According to r²SCAN+D3(BJ), a sheet of rhombohedral sodium platinum iodide Na2PtI6 (R-3, no. 148) (1 layer thick) has a formation energy of -0.9 eV per atom.

According to PBEsol, a tetragonal ordered Sn0.8Ge0.2Se(110) slab (I4, no. 79) (t_film = 13.1 Å) has an ionization energy of 4.3 eV.

According to HSE06+D3(BJ), Ga substituting for Sb in rhombohedral Sb2Te3 (R-3m) (1 in 14) has a substitution energy of -0.2 eV.

According to HSE06, fluorine substituting for carbon (F(C)) in cubic hafnium ruthenium carbide HfRu3C (Pm-3m, no. 221) (on 1 of 8 sublattice sites) (remark: doubtful: it includes the strain energy of another functional's geometry) has a substitution energy of 4.8 eV.

According to optB88-vdW, a (100)-oriented surface of tetragonal BaZrIr intermetallic (P4/nmm, no. 129) (t_film = 7.0 Å) has a work function of 3.0 eV.

At the vdW-DF2 level, phosphorus substituting for sulfur (P(S)) in trigonal SSe4TeZr3 (P3m1, no. 156) (on 1 of 4 sublattice sites) (remark: doubtful: the average over energy may be far from the value at the Fermi level itself, and can even change the other way) shows a density of states within about 0.4 eV of the Fermi level of 0.159 states/eV per atom.

At the PET-OMat-S (machine-learned potential) level, the neutral nickel vacancy (V(Ni)) in hexagonal Y2Ni3Cu intermetallic (P63/mmc, no. 194) (36-atom cell, chemical potentials of the pure elements) shows a formation energy of 1.9 eV.

According to r2SCAN, the neutral silver vacancy (V(Ag)) (site 1 of 4) in monoclinic Sr3Ag8Sn intermetallic (Cm, no. 8) (36-atom cell, chemical potentials of the pure elements) has a formation energy of 0.1 eV.

According to r2SCAN, the (110) surface of Ti5Co4Cu (P4/mmm) (8.3 Å film) (remark: doubtful) has a density of states within about 0.2 eV of the Fermi level of 0.648 states/eV per atom, a spin polarisation near the Fermi level of 17.91 % and a largest spin moment on one atom of 1.442 μB.

According to MS1, a rhombohedral silver chromium telluride AgCrTe2(10-10) slab (R-3m, no. 166) (t_film = 3.4 Å) has a calculated band gap of 0.0 eV.

At the PBEsol level, the neutral arsenic vacancy (V(As)) in tetragonal palladium copper arsenide Pd4Cu3As (I4/mmm, no. 139) (32-site supercell) shows a density of states within about 0.4 eV of the Fermi level of 0.390 states/eV per atom.

According to HSE06, neutral interstitial hafnium (Hf(i)) in rhombohedral HfRe3S4Te4 (R3m, no. 160) (24-atom cell, chemical potentials of the pure elements) (remark: doubtful: it includes the strain energy of another functional's geometry) has a formation energy of -0.4 eV.

At the r²SCAN+rVV10 level, a sheet of orthorhombic BrCoTe (Pmmn, no. 59) (1 layer thick) shows a density of states within about 0.2 eV of the Fermi level of 0.279 states/eV per atom, a spin polarisation near the Fermi level of 19.69 % and a largest spin moment on one atom of 0.317 μB.

According to PBEsol, NaSi3Ge3 (Cmc21) has a calculated band gap of 0.0 eV.

According to HSE06, Se substituting for Br (3-fold site) in Rb2PoBr6 (I4/m) (1 in 24) has a lattice constant a of 7.780 Å, a lattice constant c of 11.56 Å, a mean distance from the doped site to its nearest neighbour of 2.696 Å and a change in volume per atom of 0.802 %.

According to HSE06, a hexagonal PoTi(10-10) slab (P63/mmc, no. 194) (t_film = 12.9 Å) has a work function of 4.0 eV.

At the r2SCAN level, the neutral silver vacancy (V(Ag)) (site 5 of 7) in orthorhombic ordered Ag7Sn0.5Ge0.5 (Amm2, no. 38) (32-atom cell, chemical potentials of the pure elements) shows a formation energy of 0.9 eV.

According to r²SCAN+SOC, germanium substituting for aluminum (Ge(Al)) (8-fold site) in rhombohedral HfNi4Al3 intermetallic (R-3m, no. 166) (on 1 of 12 sublattice sites) has a density of states within about 0.4 eV of the Fermi level of 0.518 states/eV per atom.

According to HISS+SOC, a hexagonal gold rhodium oxide AuRhO2(10-10) slab (P63/mmc, no. 194) (t_film = 13.3 Å) has a calculated smallest direct gap of 1.738 eV.

At the r²SCAN+D3(BJ) level, bismuth substituting for sulfur (Bi(S)) (site 1 of 3) in wurtz-stannite Ag2CdS4Si (on 1 of 16 sublattice sites) shows a substitution energy of 2.7 eV.

At the r²SCAN+rVV10 level, the neutral calcium vacancy (V(Ca)) in hexagonal calcium aluminum silicide CaAl2Si2 (P63/mmc, no. 194) (30-atom cell, chemical potentials of the pure elements) shows a formation energy of 3.3 eV.

According to HISS, the (110) surface of TaRuCoGa (F-43m) (8.5 Å film) has a calculated band gap of 0.0 eV.

According to HISS, a neutral B interstitial in ScHf6N8 (Fm-3m) (60-atom cell) (remark: doubtful) has a density of states within about 0.4 eV of the Fermi level of 0.138 states/eV per atom.

According to HISS, a monoclinic AlAsGa4Sb4(010) slab (Cm, no. 8) (t_film = 4.3 Å) has an electron affinity of 3.6 eV.

At the r²SCAN+SOC level, a (110)-oriented surface of orthorhombic LuZn2 intermetallic (Imma, no. 74) (t_film = 9.1 Å) (remark: doubtful: it includes the strain energy of another functional's geometry) shows a surface energy of 1.6 J/m².

According to PBEsol+U, cubic beryllium nickel oxide Be6NiO8 (Fm-3m, no. 225) has a longitudinal speed of sound in a polycrystal of 10.03 km/s, a transverse speed of sound in a polycrystal of 5.885 km/s and an elastic Debye temperature of 1038 K.

According to PBEsol+SOC, the (100) surface of V2AgO6 (P-1) (10.4 Å film) (remark: doubtful) has a surface energy of 0.4 J/m².

According to PBEsol, an orthorhombic cobalt aluminum boride Co3Al2B2(100) slab (Cmmm, no. 65) (t_film = 4.4 Å) (remark: doubtful: the cell's symmetry or starting geometry may have kept it from a lower structure) has a surface energy of 3.0 J/m².

At the r2SCAN level, a (100) film of RhPt2Zn (about 8 Å thick ({110} on the underlying tetragonal axes), with Pd for the outermost Pt) shows a density of states within about 0.2 eV of the Fermi level of 0.923 states/eV per atom.

At the WC level, the neutral lithium vacancy (V(Li)) in cubic LiPd2 intermetallic (Fd-3m, no. 227) (24-atom simulation cell, Li-rich chemical potentials) (remark: doubtful: it includes the strain energy of another functional's geometry) shows a formation energy of 2.8 eV.

According to r²SCAN+D3(BJ), zinc substituting for gallium (Zn(Ga)) in alpha-Ga2O3 (R-3c, no. 167) (on 1 of 16 sublattice sites) (remark: doubtful: it includes the strain energy of another functional's geometry) has a substitution energy of 3.2 eV.

At the PBEsol level, copper substituting for indium (Cu(In)) in TiAl3-type InPd3 (I4/mmm, no. 139) (on 1 of 8 sublattice sites) (remark: doubtful) shows a substitution energy of 1.9 eV.